First-principles data

HISS gives LiIrS2 (space group P-3m1) a theoretical bandgap energy of 2.75 eV.

HSE12s+SOC gives BaRhCu2 (space group R3m) a theoretical bandgap energy of 0.00 eV.

r²SCAN gives Hg2Zn3Se4Te (space group R3m) a theoretical bandgap energy of 0.18 eV.

B1WC predicts that Ba3Ti2O7 (space group Fmm2) has a theoretical bandgap energy of 3.56 eV.

HSE12 gives IrCu (space group P4mm) a theoretical bandgap energy of 0.00 eV.

r²SCAN predicts that Sc2Co3Ga (space group R-3m) (at a pressure of 10 GPa) has a theoretical bandgap energy of 0.00 eV.

HSE gives Rb2GaH5 (space group I4mm) (same cell size and shape as Rb2AuH5) a theoretical bandgap energy of 2.15 eV.

HSE predicts that CaGeIn4Se8 (space group R3m) has a theoretical bandgap energy of 0.00 eV.

DFT-LDA gives PtPbBiO6 (space group P312) (biaxially strained by +1.2% in the (0001) plane) a theoretical bandgap energy of 0.00 eV.

DFT-LDA gives Ti6WO12 (space group R-3) a theoretical bandgap energy of 0.00 eV.

HSEsol gives Co3Pt (space group Pm-3m) a theoretical bandgap energy of 0.00 eV.

HSE12+SOC gives AuPd2Sn (space group P4/mmm) (on the lattice of AuAg2Sn) a theoretical bandgap energy of 0.00 eV.

DD-r²SCANH predicts that Ba2Mg2SeS3 (space group Pmm2) has a theoretical bandgap energy of 3.78 eV.

r²SCAN gives Ag2MnSnS4 (space group I-42m) a theoretical bandgap energy of 0.94 eV. When Ag2MnSnS4 (monoclinic) is measured, the band gap is 2.0 eV.

HSE gives NbW3CN3 (space group Pmm2) a theoretical bandgap energy of 0.00 eV.

LDA (VWN) predicts that Hf3TaCN3 (space group Immm) has a theoretical bandgap energy of 0.00 eV.